- orthorhombic HfW(100) surface (Cmmm), 6.7 Å film: PBEsol work function 3.7 eV
- monoclinic YNbSe$_4$ (P2/m), 2D form, 2 layers: PBE+D3(BJ) work function 5.7 eV